Calculated properties

La₂FeAlO₆ [C2/m] by DFT (PBEsol) => net magnetic moment 0.50 μB per atom